Calculated properties

amorphous phase of InGaZnO4 (3 K/ps quench), O atom (bonded to 3 In; 3.56 Å from the defect) at interstitial H (charge -1; as a hydroxyl; nearest metals In at 2.3 Å, Ga at 2.5 Å, In at 2.5 Å, Ga at 2.8 Å and Zn at 3.0 Å) | LAK on r2SCAN geometries (remark: such values missed their lab check; a learned potential made the glass; metals trap two of the electrons, and in HSE06 such forms are almost never as stable as charge +1) | ¹⁷O quadrupole coupling constant (C_Q) 4.09 MHz